DFT results

Crystal, System, Functional, Result
gaseous V(OiPr)⁻, "quartet, anion of: isopropoxovanadium", ωB97X-D3(BJ), r(V-O) 1.874 Å
gaseous VO(NMe2)3, -, PBE0-D3(BJ), "distance from the central V to the ligand O atom 1.569 Å; distance from the central V to the ligand N atom 1.846 Å; q(V) of the central atom, IAO 1.33 e; QTAIM atomic charge q(V) at the central atom 2.10 e"
gaseous V(O)Me⁺, "doublet, cation of: methyloxovanadium", ωB97X-D3(BJ), r(V-O) 1.519 Å; r(V-C) 1.971 Å; C–V–O angle 109 °
gaseous VOF, name: fluorooxovanadium, ωB97X-D3(BJ), r(V-O) 1.583 Å; r(V-F) 1.835 Å; F–V–O angle 150 °